Calculated properties

- gas-phase ion-pair formation e⁻ + Zr(MeCp)Me → ZrMe⁺ + MeCp⁻ + e⁻: r2SCAN-D4//ωB97X-D3(BJ) (remark: not checked against measurements) reaction threshold energy from thermochemistry at 0 K 9.04 eV
- PSG with a 1:8 P:Si atomic ratio (modeled as Si32P4O74), reaction Si-O + H2O → Si-OH + H-O of one molecule with one Si-O bond, single typical site: bond length 1.6 Å, Si under attack with 4 O neighbors, departing O with 2 Si neighbors and a bond angle of 161°: PBE0-D3(BJ) on r2SCAN+rVV10 geometries (remark: the glass is a bond-switching model) theoretical Eg(Γ) before the molecule arrives 7.93 eV, theoretical supercell band gap at Γ with the unreacted molecule nearby 7.62 eV, theoretical Γ-point band gap of the cell at the transition state 7.72 eV, theoretical Eg (supercell, Γ, product state) 7.86 eV
- gaseous Zr(NH2)3⁻, singlet, anion of: triamidozirconium: B2GP-PLYP-D3(BJ)//ωB97X-D3(BJ) ΔE_elec(triplet − singlet) 0.70 eV
- a single H adatom on bare tetragonal W2N(001), of the β-Mo2N type: RPBE (remark: not checked against measurements; the surface is metastable, as it has a lower form) Ead, free-atom reference (negative for exothermic adsorption) -2.829 eV
- amorphous SiO2 surface with an OH density of 4.1 nm⁻², reaction O-H* + HfCp(NMe2)3 → O-Hf(C5H5)(NMe2)2* + HNMe2 (HfCp(NMe2)3 = (cyclopentadienyl)tris(dimethylamido)hafnium) at a full inhibitor layer of butylphosphonic acid (bound by BuPO3H2 + OH* → PC4H10O3* + H2O; 3.4 per nm²), cell footprint 1.45 nm², gas pressure set to 10 Pa: transition-state theory on rev-vdW-DF2//r2SCAN+rVV10 (remark: not checked against measurements; from a constrained structure, not a true saddle; one patch of a glass that a learned potential made; the separated products may be too high; the slab has a lower form; the true top may be higher; with estimated vibrations) log10 of the net rate per site in s⁻¹ at 150 °C, for this reaction in the absence of competing ones -31.1, log10 of the net rate per site in s⁻¹ at 250 °C, for this reaction in the absence of competing ones -26.1, log10 of the net rate per site in s⁻¹ at 350 °C, for this reaction in the absence of competing ones -22.7
- a-In-Zn-O (cation ratio In:Zn = 1:3), O atom (neighbours Zn at 1.90 Å (which has 4 O), Zn at 1.95 Å (3 O), Zn at 2.03 Å (5 O), Zn at 2.06 Å (5 O); 3.19 Å from the defect) at an O vacancy holding one H (charge -1; as H on metal; the missing O was bonded to 1 In and 3 Zn; nearest metals Zn at 1.9 Å, Zn at 2.0 Å, Zn at 2.1 Å, In at 2.1 Å and Zn at 3.0 Å): r²SCAN (remark: not checked against measurements; a learned potential made the glass; it may ionize in a larger cell; metals trap two of the electrons, and in HSE06 such forms are almost never as stable as charge +1; without the cell's charged background, about 0.2 eV higher per unit of positive charge; with the core hole its sign may differ) O 1s binding energy shift in the initial-state approximation, relative to the O mean in the pristine film -0.82 eV, defect-induced initial-state shift in the O 1s binding energy of the same atom -0.67 eV
- clean Rh(111) surface, surface Rh atom (bonded to 9 Rh, and to N of the adsorbate; 0.2 Å above the adsorbate-free surface's top heavy atom) beside intact adsorbed NF3, areal coverage of 1.01 per square nanometer: r2SCAN ΔSCF on r2SCAN+rVV10 geometries (remark: its lab check passed, but had no case like this; at best metastable, as a reacted form is lower) Rh 3d5/2 binding energy (referenced to the Fermi level, calibrated to one measured line) 307.29 eV, Rh 3d5/2 binding energy shift relative to the substrate peak 0.07 eV, Rh 3d5/2 BE shift from the substrate line (initial-state part only) -0.10 eV, final-state (screening) contribution to the Rh 3d5/2 binding energy shift from the substrate line 0.17 eV
- amorphous InGaZnO4 of low density (5.53 g/cm³), O atom (bonded to 1 In, 1 Ga and 2 Zn; to 1 In and 3 Zn without the defect; 3.68 Å from the defect) at an O vacancy holding one H (charge -1; as H on metal; the missing O was bonded to 1 Ga and 2 Zn; nearest metals Ga at 1.6 Å, Zn at 2.4 Å, Zn at 2.8 Å, Zn at 3.3 Å and Ga at 3.3 Å): LAK on r2SCAN geometries (remark: such values missed their lab check; a learned potential made the glass; metals trap two of the electrons, and in HSE06 such forms are almost never as stable as charge +1) nuclear quadrupole coupling constant C_Q of ¹⁷O -1.66 MHz
- Mo(CH3NCH2)(N(CH3)2) adsorbed on Si-terminated hexagonal MoSi2(10-11): r2SCAN+rVV10//rev-vdW-DF2 (remark: the same calculation in rev-vdW-DF2 missed its lab check) E_form using solid Mo and CH4, NH3 and H2 gases as references 3.26 eV
- clean Ru(0001) surface, surface Ru atom (bonded to 9 Ru, and to Cl and Mo of the adsorbate; 0.1 Å above the adsorbate-free surface's top heavy atom) beside the adsorbed product of the step MoOCl4 → MoOCl3* + Cl*, areal coverage of 0.99 per square nanometer: RPBE ΔSCF on r2SCAN+rVV10 geometries (remark: its lab check passed, but had no case like this; the product may have lower forms) Ru 3d5/2 binding energy (referenced to the Fermi level, calibrated to one measured line) 279.79 eV, Ru 3d5/2 binding energy shift relative to the substrate peak -0.20 eV
- single Mo adatom on Co(0001) with 0.25 ML In substituted into the top layer: RPBE (remark: the added element's arrangement is assumed) shortest distance to an Co atom at the transition state of the lowest-barrier hop 2.11 angstrom, height above the topmost atom of the clean surface at the saddle point of the lowest-barrier hop 0.80 angstrom, QTAIM (Bader) charge at the saddle point of the lowest-barrier hop 0.25 e, magnitude of the Hirshfeld atomic spin population N↑ − N↓ of the adatom at the easiest hop's saddle point 1.44 μ_B
- wz-AlN with In on 25% of all cation sites, ordered into alternate cation layers along c, no applied stress or strain, modeled with an Al36In12N48 cell: PBEsol (remark: the same calculation in r2SCAN+rVV10 missed its lab check) high-frequency dielectric constant perpendicular to the c axis 5.23, electronic dielectric constant along [0001] 5.50
- clean Mo(110) surface, surface Mo atom (bonded to 10 Mo, and to As of the adsorbate; level with the adsorbate-free surface's top heavy atom; one of 2 alike) beside reacted AsH3 (split into As (on Mo) and 3 × H (on Mo)), areal coverage of 0.89 per square nanometer: PBEsol ΔSCF on r2SCAN+rVV10 geometries (remark: its lab check passed, but had no case like this; other products may be lower) Mo 3d5/2 binding energy (referenced to the Fermi level, calibrated to one measured line) 227.72 eV, Mo 3d5/2 binding energy shift relative to the substrate peak -0.18 eV
- the reaction H2* → 2 H* on Ir(111) precovered with 5.8 CO per nm², 1.03 nm² cell: harmonic transition-state theory on RPBE//rev-vdW-DF2 (remark: the saddle is mainly another motion than the bond's breaking) log10(kf/s⁻¹) at 200 °C 9.3, log10(kf/s⁻¹) at 300 °C 9.8, log10(kf/s⁻¹) at 400 °C 10.1, log10(k_rev/s⁻¹) at 300 °C, per site at unit coverages 7.7, log₁₀ of the reaction probability per gas-surface collision at 300 °C, without blocking by the layer -3.5
- adsorbed SiH3(NiPr2) on the clean (001) surface of C54-TiSi2, non-dissociative adsorption, θ = 0.64 nm⁻²: optB88-vdW (remark: not checked against measurements; the thin slab distorts; the surface is metastable, as it has a lower form; a bond of the surface opens) adsorption energy, negative when adsorption is favourable -1.58 eV
- Al(OiPr)3 adsorbed on hydroxylated α-Al2O3(0001), with 15.3 bridging OH per nm², non-dissociative adsorption, θ = 0.73 nm⁻²: HSE06-D3//r2SCAN+rVV10 (remark: not checked against measurements; counts from the monomer, though the vapour can be largely dimers) adsorption energy, negative when adsorption is favourable -3.15 eV
- an extra Ru atom in amorphous Y2Si2O7, Fermi level at mid-gap: DD-PBE0 on r2SCAN geometries (remark: not checked against measurements; a learned potential made the glass) ground-state charge state 2 e
- Ag_3 on unpassivated Ge(100) p(2×2) (buckled-dimer reconstruction), adsorbed without reacting with the surface: r2SCAN+rVV10 (remark: this method missed its lab check; may include a change of the surface itself; an atom lies within the surface) energy of the heaped or upright form less the flat-lying form 0.76 eV
- the reaction CH3Cl* → CH3* + Cl* on Si-terminated TiSi(210) (axes b < c < a): harmonic transition-state theory on r2SCAN+rVV10//rev-vdW-DF2 (remark: the same calculation in rev-vdW-DF2 missed its lab check on barriers) log10(kf/s⁻¹) at 200 °C 2.9, log10(kf/s⁻¹) at 300 °C 4.6, log10(kf/s⁻¹) at 400 °C 5.9, log10(k_rev/s⁻¹) at 300 °C, per site at unit coverages -5.8, base-10 logarithm of the reactive sticking coefficient at 300 °C -4.3
- gas-phase reaction CH2CCO → CH2C + CO: optB88-vdW//PBE0-D3(BJ) (remark: not checked against measurements) molar enthalpy of reaction at 298 K 224.4 kJ/mol
- C_Si substitutional defect at the coincidence-site interface of tetragonal-phase WSi2(110) and Ti-terminated TiN(111), one solute atom per 0.71 nm², with TiN strained 1.2% and 0.4% to fit a 4:9 surface-cell match at 0.2° rotation: PBEsol (remark: not checked against measurements; an idealized interface, with no sites tried inside the TiN; the solute relaxes over 1 Å off that site) E_seg,min (from a substitutional site in bulk WSi2, negative if bound) -1.75 eV
- gas-phase dissociative electron attachment e⁻ + SiF(NMe2)3 → SiF(NMe2)2⁻ + NMe2: ωB97M-V//ωB97X-D3(BJ) (remark: not checked against measurements) reaction threshold energy from thermochemistry at 0 K 2.99 eV
- superlattice of alternating (111) layers of perovskite SrTiO3 and CaHfO3, 2 and 2 cation planes in turn, stress-free, space group R3, pseudocubic axes a ≤ b ≤ c, single domain at 0 K and fixed strain: LDA (remark: the same calculation in r2SCAN+rVV10 missed its lab check; the cell is polar, so this may be a frozen ferroelectric's response; omits the quantum motion that keeps real SrTiO3 non-polar) average static permittivity ⟨εs⟩ 34.5, static εr normal to the layers 34.0, static εr (E ∥ a) 34.5, static permittivity εb 34.5, static relative permittivity along the c axis 34.6
- monoclinic gallium sesquioxide, Mo(i): r²SCAN molybdenum Bader net charge at a total defect charge of +6 2.87 e, molybdenum Bader net charge at a total defect charge of +5 2.68 e, molybdenum Bader net charge at a total defect charge of +4 2.33 e, molybdenum Bader net charge at a total defect charge of +3 1.89 e, molybdenum Bader net charge at a total defect charge of +2 1.70 e
- the gas-phase reaction H2O + cyclo[OSiH2OSiH2OSiH2OSiH2] → HOSiH2OSiH2OSiH2OSiH2OH, second reactant: a molecular model of a siloxane ring of four Si; surface modeled: silica: ωB97M-V//ωB97X-D3(BJ) Eckart tunneling correction factor for the highest transition state at 100 °C 1.5, Eckart tunneling correction factor for the highest transition state at 200 °C 1.3, Eckart tunneling correction factor for the highest transition state at 300 °C 1.2, Eckart tunneling correction factor for the highest transition state at 400 °C 1.1
- amorphous HfO2 surface with an OH density of 6.7 nm⁻², reaction O-H* + RuO4 → O-RuO3(OH)*, supercell area of 1.19 nm²: r2SCAN+rVV10 (remark: not checked against measurements; one patch of a glass that a learned potential made) final-state energy with products adsorbed, relative to reactants at infinite separation -0.08 eV
- cubic diamond (carbon), Zn(i), 1×10²⁰ cm⁻³ of defects in the +2 charge state, neglecting phonon-carrier scattering: PBEsol (partly with r2SCAN force constants) + T-matrix and Boltzmann transport (remark: the same calculation in r2SCAN missed its lab check on dopants that give free carriers; may not be converged in the phonon mesh; from a small supercell, whose images affect the defect strongly) lattice thermal conductivity κL at 300 K for a boundary mean free path of 20 nm 54.9 W m-1 K-1, lattice thermal conductivity κL at 300 K for a boundary mean free path of 100 nm 120 W m-1 K-1, lattice thermal conductivity κL at 300 K for a boundary mean free path of 1000 nm 185 W m-1 K-1
- a free-standing (001) film of 12 cation layers cut from polar orthorhombic (Pca21) ZrO2, polar axis c, with 1 × (OH⁻ added on the positive face and H⁺ added on the negative face) per 27 Å² cell: one-shot HSE06 on r2SCAN+rVV10 orbitals and geometries (remark: not checked against measurements; sensitive to the arrangement of H; the k-mesh can miss a band edge) ionization energy at the positive polar face 7.59 eV, ionization energy of the negative polar surface 7.22 eV, electron affinity (positive polarization face) 2.38 eV, electron affinity χ of the negatively poled surface 2.01 eV, theoretical VBM–CBM gap (counting any surface states) 5.2 eV
- the gas-phase reaction MoF5(hmds) → MoF5 + hmds, hmds: bis(trimethylsilyl)amido: r2SCAN-D4//PBE0-D3(BJ) (remark: not checked against measurements) bond dissociation enthalpy at 298 K 261.1 kJ/mol
- aluminium (Al) (#225), Mg(Al): r2SCAN + defect scattering theory residual resistivity increase per at.% of defects, dilute limit 0.495 μΩ cm per at.%
- diamond cubic elemental silicon, (V(Si) + Cl(i)) complex, total spin moment of 0 μB in the +1 charge state and 1 μB in the 0 charge state: r²SCAN (remark: may be a broken-symmetry spin state; such values missed their lab check) emission linewidth at 0 K for hole capture by the 0 charge state 0.07 eV
- the gas-phase dissociation MoH2Cl4 → MoHCl4 + H: ωB97M-V//ωB97X-D3(BJ) (remark: not checked against measurements; the neutral has a lower form) D_0 1.41 eV